Simulation summary

Formula & Space group & Method & ΔH$_f$ [eV atom⁻¹] \\
\hline
tantalum dioxyfluoride & P-6m2, hexagonal & r2SCAN meta-GGA & -3.23 \\